Calculated properties

| Compound | Symmetry | Theory | Remark | Result |
|---|---|---|---|---|
| anti-ThCr2Si2-type Gd2BiO2(001)/cubic CdTe(110) junction | - | r²SCAN+rVV10 | - | minimum interfacial distance 3.18 angstrom; interfacial dipole shift -0.831 eV |
| Pm-3m TbZn(110) on Pnma Bi2S3(100) | - | r²SCAN+rVV10 | this method failed a lab check: work of separation | interface separation energy 2.16 J/m^2 |
| Ba2CaP2 | P21/c | HSE | - | smallest HSE06 direct gap between the first and second conduction bands near the band edge (up to 5 eV) 0.15 eV |
| rhodium in copper at 400 K | - | r²SCAN | - | intergranular segregation free energy -0.132 eV; segregation energy at the most favorable site -0.247 eV; change in crystal volume due to one solute atom 2.98 Å3 |
| rhombohedral NaNO3(10-14)/rhombohedral CaCO3(10-14) junction | - | r²SCAN+rVV10 | - | interface separation energy 0.836 J/m^2; minimum interfacial distance 2.30 angstrom; interfacial dipole shift -0.272 eV |
| monolayer MoSSe (S side down) on Ag(111) | - | r²SCAN+rVV10 | - | unrelaxed W_sep 0.747 J/m^2; sheet-to-surface distance 2.66 angstrom; contact work function 4.58 eV; vacuum-level shift ΔE_vac upon sheet adsorption -0.610 eV |
| cubic RuTe2(100)/cubic GaSb(110) | - | r²SCAN+rVV10 with HSE06 band edges | - | valence band offset (RuTe2 relative to GaSb) -0.954 eV; conduction band offset (RuTe2 relative to GaSb) -0.868 eV |
| orthorhombic Ca3SiO(110)/rhombohedral YOF(0001) junction | - | r²SCAN+rVV10 | - | interface separation energy 0.605 J/m^2; minimum interfacial distance 2.28 angstrom; interfacial dipole shift 0.641 eV |
| monolayer BiOCl on W(111) | - | r²SCAN+rVV10 with HSE06 band edges | this method failed a lab check: a barrier's change between two contacts, against spectra | φ_Bp 4.05 eV |
| La3CuGe3 | Imm2 | r²SCAN | - | maximum local magnetic moment 0.20 μ_B; saturation magnetic polarisation J_s 0.00 T; Fermi-level spin polarization magnitude 0.00 %; FM stabilisation energy against the most favourable competing order -4 meV per magnetic atom |
| hexagonal Mg(10-10)/orthorhombic CrB(111) junction | - | r²SCAN+rVV10 | - | interface separation energy 2.34 J/m^2; minimum interfacial distance 2.19 angstrom; contact potential V_c -1.49 eV |
| cubic CdTe(110)/cubic SrF2(110) | - | r²SCAN+rVV10 with HSE06 band edges | - | valence band offset (CdTe relative to SrF2) 4.15 eV; conduction band offset (CdTe relative to SrF2) -3.63 eV |
| orthorhombic MoP2(111)/fcc Cu(111) junction, lattice match 2 | - | r²SCAN+rVV10 | - | interface separation energy 2.74 J/m^2; minimum interfacial distance 2.26 angstrom; contact potential V_c -0.156 eV |
| Cmcm TiSi2(010) on Fm-3m Al(100), fit 2 | - | r²SCAN+rVV10 | - | interface separation energy 2.62 J/m^2; minimum interfacial distance 2.59 angstrom; contact potential V_c -0.606 eV |
| monolayer HfS2 on W(110) | - | r²SCAN+rVV10 | the sheet didn't stay whole | unrelaxed W_sep 2.38 J/m^2; sheet-to-surface distance 2.05 angstrom; contact work function 4.94 eV; vacuum-level shift ΔE_vac upon sheet adsorption -0.110 eV |
| Im-3m Fe(110) on Pbcn V2C(110) | - | r²SCAN+rVV10 | - | interface separation energy 4.72 J/m^2; minimum interfacial distance 2.12 angstrom; contact potential V_c 0.957 eV |
| HgCd2 | I4/mmm | r²SCAN | - | crystallographic density D_x 10.32 g/cc; energy above the lowest-energy combination of other phases -2 meV per atom; E_coh 0.87 eV per atom; density of states at the Fermi level 0.28 per eV per atom |
| Mo0.75W0.25S2 on In2Se3-tet | - | r²SCAN+rVV10 | - | interlayer binding energy per unit area 14.7 meV/Å^2; separation between the two sheets 3.46 angstrom; dipole-induced potential step at the interface 0.0292 eV |
| cubic LaNi2(110)/orthorhombic TiSi(110) junction | - | r²SCAN+rVV10 | - | interface separation energy 3.49 J/m^2; minimum interfacial distance 2.30 angstrom; contact potential V_c -1.43 eV |
| orthorhombic PtSi(011)/orthorhombic HfSi(001) junction | - | r²SCAN+rVV10 | - | interface separation energy 2.33 J/m^2; minimum interfacial distance 2.28 angstrom; contact potential V_c 1.22 eV |
| hexagonal YSi2(10-10) on top of tetragonal GeO2(100) | - | r²SCAN+rVV10 with HSE06 band edges | this method failed a lab check: a barrier's change between two metals on one substrate | φ_Bn -0.225 eV; φ_Bp 3.98 eV |
| cubic TiN(100) on top of tetragonal AgIn5Se8(001) | - | r²SCAN+rVV10 with HSE06 band edges | this method failed a lab check: a barrier's change between two metals on one substrate | φ_Bn -0.420 eV; φ_Bp 1.60 eV |
| Fm-3m K2SnCl6(110) on Fm-3m PbS(110) | - | r²SCAN+rVV10 | - | interface separation energy 0.147 J/m^2; minimum interfacial distance 3.15 angstrom; interfacial dipole shift 0.0151 eV |
| face-centered cubic Al(100) on top of tetragonal BiOF(001) | - | r²SCAN+rVV10 with HSE06 band edges | this method failed a lab check: a barrier's change between two metals on one substrate | φ_Bn 0.188 eV; φ_Bp 4.02 eV |
| cubic Mg2Sn(111)/tetragonal CuGaS2(101) junction, lattice match 2 | - | r²SCAN+rVV10 | - | interface separation energy 0.785 J/m^2; minimum interfacial distance 2.40 angstrom; interfacial dipole shift -1.09 eV |
| HfSeS/WSeS van der Waals heterostructure | - | r²SCAN+rVV10 with HSE06 band edges | this method failed a lab check: barrier for holes | valence band offset (WSeS relative to HfSeS) 0.232 eV |
| P-3m1 Ag2F(01-11) on Ibam Ba2ZnSb2(110) | - | r²SCAN+rVV10 | - | minimum interfacial distance 2.42 angstrom; interfacial dipole shift 2.28 eV |
| tetragonal CuGaS2(101)/α-Ge3N4(10-10) | - | r²SCAN+rVV10 with HSE06 band edges | - | valence band offset (CuGaS2 relative to Ge3N4) 0.0689 eV; conduction band offset (CuGaS2 relative to Ge3N4) -1.57 eV |
| cubic LaRh2(110)/B1 MgO(100) junction | - | r²SCAN+rVV10 | this method failed a lab check: work of separation | interface separation energy 1.17 J/m^2 |
| MoTe2 on PbI2 | - | r²SCAN+rVV10 | - | interlayer binding energy per unit area 11.6 meV/Å^2; separation between the two sheets 3.86 angstrom; dipole-induced potential step at the interface 0.0371 eV |
| rhombohedral RbIO3(11-20)/trigonal CaMg2N2(0001) | - | r²SCAN+rVV10 with HSE06 band edges | - | valence band offset (RbIO3 relative to CaMg2N2) -2.70 eV; conduction band offset (RbIO3 relative to CaMg2N2) -2.42 eV |
| Sc3Si5 contact to InGaP2(001) | - | r²SCAN | - | interfacial energy per unit area (γ_int) 0.208 J/m^2 |